Computed values

* CrGe4V3Zr4 in C2/m, monoclinic: DFT-r2SCAN volume per atom 16.7 Å³ per atom